DFT results

crystal & space group & system & theory & remark & result \\
\hline
loss of one H atom from adsorbed CH$_3$C(CH$_2$)O to the Ru(10-15) surface, leaving CH$_2$C(CH$_2$)O* and H* & - & - & rev-vdW-DF2 & this method missed its lab check & activation energy from the adsorbed reactant 0.43 eV \\
amorphous HfO2 with 6.7 OH per nm² & - & reaction O-H* + Hf(NMe2)4 → O-Hf(NMe2)3* + HNMe2 (Hf(NMe2)4 = tetrakis(dimethylamido)hafnium) at a full inhibitor layer of butylamine (bound by BuNH2 + OH* → C4H10N* + H2O; 4.2 per nm²), less one molecule per cell,, 1.19 nm² cell, gas at 10 Pa & transition-state theory on optB88-vdW//r2SCAN+rVV10 & not checked against measurements; from a constrained structure, not a true saddle; one patch of a glass that a learned potential made; the top may be a constrained point on the way into the layer; with estimated vibrations & k$_B$ T² d ln k/dT for the reaction from the adsorbed state at 250 °C 0.65 eV; log10 of the rate constant from the adsorbed state in s⁻¹ at 250 °C 1.3; log10 of the reactive sticking coefficient at 250 °C -8.0 \\
CoPW & Pnma & at the r2SCAN equilibrium geometry, lattice constants ordered b < a < c & hybrid DFT (HSE06) & - & Sharvin conductance per unit area through the (001) plane 0.289 ×10¹⁵ S/m²; Sharvin conductance per unit area through the (100) plane 0.168 ×10¹⁵ S/m²; Sharvin conductance per unit area through the (010) plane 0.411 ×10¹⁵ S/m²; Sharvin conductance per unit area through the (110) plane 0.358 ×10¹⁵ S/m²; Sharvin conductance per unit area through the (101) plane 0.247 ×10¹⁵ S/m²; Sharvin conductance per unit area through the (011) plane 0.382 ×10¹⁵ S/m² \\
monolayer H-terminated Si(110) (one H per top Si atom) after adsorbing 2.4 HF molecules per nm² & - & surface area of 1.25 nm² per cell & r2SCAN+rVV10 & a rebuilt layer, which a real surface needn't reach & n$_{bb}$,broken per simulation cell 3 \\
InGaZnO4 (R3m) with H on 6.25% of the O sites (3.1×10²¹ cm⁻³) & - & crystal with Ga and Zn in separate layers, periodic array of neutral dopants, site beside 1 Ga and 3 Zn, at the undoped r2SCAN lattice, no spin-orbit coupling & LAK on r2SCAN geometries & not checked against measurements & electron–dopant scattering potential (rms matrix element × cell volume) for states 1.12 Å⁻¹ apart and 2.69 eV from the band edge 140 eV Å³ \\
W on S's site beside a vacancy of S in the same plane in free-standing monolayer 2H-WS2 & - & - & r2SCAN+rVV10 & not checked against measurements & pair binding energy (positive means attraction) for neutral defects 0.86 eV \\
amorphous In-Ga-Zn oxide (In:Ga:Zn = 10:1:1) & - & O atom (bonded to 3 In; 3.06 Å from the defect) at an O vacancy holding one H (charge -1; as H on metal; the missing O was bonded to 4 In; nearest metals In at 2.2 Å, In at 2.2 Å, In at 2.2 Å, In at 2.3 Å and In at 3.6 Å) & HSE06 on r2SCAN geometries & such values missed their lab check; a learned potential made the glass; it may ionize in a larger cell; metals trap two of the electrons, and in HSE06 such forms are almost never as stable as charge +1 & C_Q(¹⁷O) 4.95 MHz \\
hydroxylated m-ZrO$_2$(-111) slab carrying 4.5 bridging OH per nm² & - & reaction OH* + BuPO3H2 → O2P(OH)Bu* + H2O (BuPO3H2 = butylphosphonic acid), 10 Pa gas pressure, 1.33 nm² cell & transition-state theory on HSE06-D3(BJ)//r2SCAN+rVV10 & r2SCAN+rVV10 missed its lab check on sticking probabilities; an upper limit; includes a rearrangement of the surface; no saddle was found; with estimated vibrations & log10 of the net turnover frequency in s⁻¹ at 150 °C, neglecting competing reactions 4.3; log10 of the net turnover frequency in s⁻¹ at 250 °C, neglecting competing reactions 4.3; log10 of the net turnover frequency in s⁻¹ at 350 °C, neglecting competing reactions 4.3; log10 of the net turnover frequency in s⁻¹ at 450 °C, neglecting competing reactions 4.2 \\
crystalline SiGe (F-43m) containing 6.25 Bi_Si impurities per hundred Si sites (1.5×10²¹ cm⁻³) & - & ordered alloy, neutral dopants in a periodic supercell, undoped r2SCAN lattice parameters, without SOC & LAK on r2SCAN geometries & the same calculation in HSE06 missed its lab check; the sampled k-points may miss some valleys & Fermi level position above the VBM 1.311 eV \\
breaking of the germanium-germanium bond in Ge(GeH$_3$)$_3$-GeH$_3$ (a molecular model of germanium) by liquid water & - & +3 explicit H2O, pure H2O, direct, no adduct & r2SCAN-D4/SMD//B3LYP-D4 & this method missed its lab check & Gibbs free energy of the reactant complex relative to the separated reactants at 25 °C 19.7 kJ mol⁻¹; Gibbs energy of the first intermediate relative to the separated reactants (with the bond broken and a new group on the center, 25 °C) 157.3 kJ/mol; second-intermediate free energy referenced to the free reactants (bond broken, entering group bonded to the centre, 25 °C) 154.9 kJ mol⁻¹; G$_{rel}$ of the product complex (25 °C, reference: infinitely separated reactants) 48.8 kJ mol⁻¹ \\
O-deficient, La-doped monoclinic HfO$_2$ (P21/c), 6.25% of cation sites holding La and 1.56% of O sites empty for charge neutrality & - & Hf$_{30}$La$_2$O$_{63}$ SQS supercell, one configuration, matched to the polar phase's (001) plane at +3% biaxial strain, own lowest-energy orientation & r2SCAN+rVV10 & - & mean q$_B$(La) 2.14 e; mean q$_B$(Hf) 2.72 e; mean q$_B$(O) -1.36 e \\
diamond-cubic Ge & Fd-3m & Hf on Ge's site, neutral, Hf relaxed off the site, like an interstitial beside a vacancy, 1e20 defects/cm³ & PBEsol (partly with r2SCAN force constants) + T-matrix and Boltzmann transport & the same calculation in r2SCAN missed its lab check; rough, as its electronic state depends on the k-points; the host's gap nearly or wholly closes in this functional; rough, as an atom is too loosely held to be harmonic; sensitive to a small gap between the defect's levels & mean phonon-defect scattering rate at 0.5 THz (force-constant perturbation only) 31 ns⁻¹; mean phonon-defect scattering rate at 1 THz (force-constant perturbation only) 32 ns⁻¹; mean phonon-defect scattering rate at 1.5 THz (force-constant perturbation only) 38 ns⁻¹; mean phonon-defect scattering rate at 2 THz (force-constant perturbation only) 110 ns⁻¹; mean phonon-defect scattering rate at 3 THz (force-constant perturbation only) 140 ns⁻¹; mean phonon-defect scattering rate at 4 THz (force-constant perturbation only) 140 ns⁻¹ \\